{"formula": "a-Ga2O3", "case": "Ga atom (bonded to 6 O at 1.90 to 2.18 Å), pristine, quenched model 8", "xc": "HSE06 on r2SCAN geometries", "remark": "such values missed their lab check; a learned potential made the glass", "quadrupole coupling C_Q of ⁷¹Ga [MHz]": 18.1}
{"formula": "amorphous GaZnO_x (Ga/Zn = 2/1)", "case": "Ga atom (bonded to 4 O; 3.69 Å from the defect) at an O vacancy holding two H (charge 0; as two H on metals; the missing O was bonded to 2 Ga and 1 Zn; nearest metals Ga at 1.7 Å, Ga at 1.9 Å, Zn at 2.0 Å, Zn at 3.0 Å and Ga at 3.1 Å)", "xc": "HSE06 on r2SCAN geometries", "remark": "such values missed their lab check; a learned potential made the glass", "quadrupole coupling C_Q of ⁷¹Ga [MHz]": -24.9}
{"formula": "amorphous Ga-Zn oxide (Ga:Zn = 5:1)", "case": "Ga atom (bonded to 4 O; 3.11 Å from the defect) at interstitial H (charge -1; as H on metal; nearest metals Ga at 1.6 Å, Ga at 1.7 Å, Ga at 2.8 Å, Ga at 3.0 Å and Ga at 3.1 Å)", "xc": "LAK on r2SCAN geometries", "remark": "such values missed their lab check; a learned potential made the glass; usually not the lowest form at this charge", "quadrupole coupling C_Q of ⁷¹Ga [MHz]": 22.8}
{"formula": "amorphous InGaO_x (In/Ga = 1/2)", "case": "Ga atom (bonded to 4 O; 3.72 Å from the defect) at an O vacancy (charge +2; the missing O was bonded to 1 In and 2 Ga; nearest metals Ga at 2.0 Å, Ga at 2.3 Å, In at 2.5 Å, Ga at 2.9 Å and Ga at 3.1 Å)", "xc": "HSE06 on r2SCAN geometries", "remark": "such values missed their lab check; a learned potential made the glass", "quadrupole coupling C_Q of ⁷¹Ga [MHz]": -30.3}